First-principles data

When substitutional S on the O site near the interface of amorphous HfO₂ on monolayer MoS₂ (a-HfO₂ side, 1.4 Å from interface 2, site with 3 Hf nearest neighbors) is calculated with HSE06+D3(BJ) (remark: one site in one model; a metastable level; includes a wider rearrangement of the stack; not converged with the cell's size; an unsure charge correction; this method missed its lab check), the ε(+6/+5) − E_VBM (monolayer MoS₂) is 0.43 eV, the ε(+6/+5) below the CBM of monolayer MoS₂ is 1.69 eV, the thermodynamic transition level ε(+6/+5) relative to the valence band maximum of amorphous HfO₂ is 1.34 eV and the trap level (+6/+5) below EC of a-HfO₂ is 4.22 eV.
We ran rev-vdW-DF2 on the band of the N-H stretch of weakly hydrogen-bonded NH bonded to two Si (one mode per cell) at the reacting site after the step N-H* + SiCl4 → N-SiCl3* + HCl on β-Si3N4(0001) with 6.0 NH2 and 6.0 NH per nm² (1.5 nm² cell) (remark: the product may have lower forms) and found that its average length of the stretching bonds is 1.026 angstrom.
We ran rev-vdW-DF2 on the reaction HCOOH* → HCO* + OH* on Ru(10-15) precovered with 1.2 dmpd per nm² (1.69 nm² cell, dmpd: 2,4-dimethylpentadienyl) and found that its C-O bond length in the transition state (breaking bond) is 2.10 angstrom, its magnitude of the TS imaginary frequency with the slab atoms held fixed is 166 cm-1, its net atomic Bader charges summed over the adsorbate in the transition state is -0.77 e and its zero-point energy contribution to the forward activation barrier is -0.08 eV.
When HF-induced splitting of Zr(OH)₂F-OZr(OH)₃ (ZrO₂ model cluster) at its Zr–O bond under aqueous conditions (3 extra explicit H2O, [etchant] = 1 M, incoming ligand coordinates to the metal first) is calculated with ωB97M-V/SMD//B3LYP-D4 (remark: this method missed its lab check; includes the metal's uptake of water; the metal may hold too few waters; forms with a further bridge, which can be much lower, were left out), the first transition-state free energy referenced to the reactants at infinite separation (zirconium–fluorine bond formation, 25 °C) is -58.3 kJ/mol, the ΔG for forming the first intermediate, with the bond unbroken and a new non-water ligand on the metal, from the separate reactants at 25 °C is -130.2 kJ/mol, the TS2 free energy vs. free reactants (2 H transfers, 25 °C) is -70.6 kJ/mol, the second-intermediate free energy referenced to the free reactants (bond not yet broken, entering group other than water bonded to the metal, 25 °C) is -135.1 kJ/mol and the Gibbs free energy change from the isolated reactants to transition state 3 (zirconium–oxygen bond scission) at 25 °C is -84.7 kJ/mol.
We ran r2SCAN+rVV10 on a C atom (in C2H5S; bonded to 2 H, C and S) of reacted EtSH (split into C2H5S (on Si) and H (on Si)) on bare Si(111), with adatoms and rest atoms (2×2) (adsorption density 0.65 nm⁻²) (remark: the real surface's full reconstruction is left out; other products may be lower) and found that its C-H bond distance is 1.09 angstrom, its interatomic distance between bonded C atoms is 1.52 angstrom, its C-S bond distance is 1.84 angstrom and its vertical distance above the highest heavy atom of the adsorbate-free surface is 2.7 angstrom.
When the gas-phase ligand exchange Ti(N(CH3)2)2Cl2 + SiH2Cl2 → Ti(N(CH3)2)Cl3 + SiH2ClN(CH3)2 is calculated with CCSD(T)//ωB97X-D3(BJ) (remark: not checked against measurements), the ΔH of reaction at 298 K is -22.9 kJ/mol.
When the reaction Ru(EtCp)2* + H* → Ru(EtCp)* + EtCpH* on Al-terminated RuAl(100) precovered with 13.6 H per nm² (1.61 nm² cell, EtCpH: 1-ethylcyclopentadiene) is calculated with optB88-vdW//rev-vdW-DF2 (remark: the same calculation in rev-vdW-DF2 missed its lab check on clean surfaces' barriers; only an estimate, as no saddle converged; it binds differently on the clean surface; the clean surface's cell may differ in width; the clean surface's value is doubtful), the change in transition-state energy from the clean surface, with both energies relative to the gas is -1.52 eV.
We ran HSE06 on r2SCAN geometries on an O atom (bonded to 1 In and 3 Zn; 3.85 Å from the defect) at interstitial H (charge +1; as a hydroxyl; nearest metals Zn at 2.4 Å, Zn at 2.5 Å, In at 2.7 Å, In at 2.7 Å and Zn at 3.0 Å) in a-InZnO (In:Zn = 1:2) (remark: such values missed their lab check; a learned potential made the glass) and found that its ¹⁷O C_Q is 2.82 MHz.